Calculated properties

A Mg_Hf-Ta_Hf pair in ferroelectric orthorhombic hafnium(IV) oxide (charge 0, spin 1/2, about C1 symmetry, nucleus: O with 3 Hf at 2.01 to 2.22 Å, 2.58 Å from the atom with the most spin) was studied in r2SCAN on HSE06 geometries (remark: this charge is never the stable one; the electron may be partly the host's own), where its quadrupole coupling eQVzz/h of ¹⁷O equals 1.82 MHz and its net spin on the atom (in its Voronoi cell) equals 0.087 electrons.
Within r2SCAN on HSE06 geometries, a F_O-V_Hf pair in hafnon (hafnium(IV) silicate) (charge 0, spin 1/2, about C1 symmetry, nucleus: O with 1 Si at 1.69 Å and 1 Hf at 2.39 Å, with the most spin) (remark: this charge is never the stable one) is found to have a quadrupole coupling eQVzz/h of ¹⁷O of -13.5 MHz and a net spin on the atom (in its Voronoi cell) of 0.821 electrons.
Within r2SCAN on HSE06 geometries, Zr on Si's site next to interstitial Na in α-quartz SiO2 [P3221] (charge 0, spin 1/2, about C1 symmetry, nucleus: O with 2 Si at 1.62 Å, 3.03 Å from the atom with the most spin) (remark: this charge is never the stable one) is found to have a quadrupole coupling eQVzz/h of ¹⁷O of -4.92 MHz and a net spin on the atom (in its Voronoi cell) of 0.033 electrons.
Within r2SCAN on HSE06 geometries, Au on Ge's site in rutile GeO2 [P42/mnm] (charge 0, spin 1/2, about C2h symmetry, nucleus: O with 3 Ge at 1.87 to 1.90 Å, 4.47 Å from the atom with the most spin, mean of 4 alike) is found to have a quadrupole coupling eQVzz/h of ¹⁷O of 7.87 MHz and a net spin on the atom (in its Voronoi cell) of 0.009 electrons.
Within r2SCAN on HSE06 geometries, a substitutional vanadium impurity at the Zr site in m-zirconium(IV) oxide (charge -1, spin 1, about C1 symmetry, nucleus: O with 3 Zr at 2.13 to 2.21 Å and 1 V at 2.33 Å, 2.33 Å from the atom with the most spin) is found to have a quadrupole coupling eQVzz/h of ¹⁷O of -0.46 MHz and a net spin on the atom (in its Voronoi cell) of -0.002 electrons.
A Ga_Al-Cu_i pair in α-aluminum(III) oxide [R-3c] (charge +2, spin 1/2, about C1 symmetry, nucleus: O with 1 Cu at 1.90 Å, 3 Al at 1.90 to 2.09 Å and 1 Ga at 2.17 Å, 1.9 Å from the atom with the most spin) was studied in r2SCAN on HSE06 geometries, where its quadrupole coupling eQVzz/h of ¹⁷O equals 2.74 MHz and its net spin on the atom (in its Voronoi cell) equals 0.110 electrons.
The Hg_Ga defect in β-gallium sesquioxide [C2/m] (charge +1, spin 1, on the Ga site with 6 O at a mean 2.00 Å, about Cs symmetry, nucleus: O with 2 Ga at 1.83 Å and 1 Hg at 2.09 Å, 2.09 Å from the atom with the most spin) was studied in r2SCAN on HSE06 geometries, where its quadrupole coupling eQVzz/h of ¹⁷O equals 8.44 MHz and its net spin on the atom (in its Voronoi cell) equals 0.166 electrons.
A La_Hf-Si_Hf pair in hafnium zirconate [Pc] (polar orthorhombic phase, Hf and Zr in alternate (001) planes, charge 0, spin 1/2, about C1 symmetry, nucleus: O with 2 Hf at 2.07 to 2.12 Å and 1 Zr at 2.14 Å, 2.55 Å from the atom with the most spin) was studied in r2SCAN on HSE06 geometries (remark: a lower, rearranged state exists), where its quadrupole coupling eQVzz/h of ¹⁷O equals 1.29 MHz and its net spin on the atom (in its Voronoi cell) equals 0.067 electrons.
Al on Y's site next to Zr on Y's site in cubic Y2O3 [Ia-3] (charge 0, spin 1/2, on the Y site with 6 O at a mean 2.28 Å and the Y site with 6 O at a mean 2.28 Å, about C1 symmetry, nucleus: O with 4 Y at 2.23 to 2.29 Å, 2.27 Å from the atom with the most spin) was studied in r2SCAN on HSE06 geometries, where its quadrupole coupling eQVzz/h of ¹⁷O equals -0.85 MHz and its net spin on the atom (in its Voronoi cell) equals 0.064 electrons.
Within HSE06, a N_O-N_O pair in magnesium monoxide (charge +1, spin 1/2, about D2h symmetry, nucleus: O with 6 Mg at 2.05 to 2.19 Å, 2.78 Å from the atom with the most spin, mean of 4 alike) (remark: this charge is never the stable one; the sign means little, as η is near 1) is found to have a quadrupole coupling eQVzz/h of ¹⁷O of 1.18 MHz and a field-gradient asymmetry η of 0.91.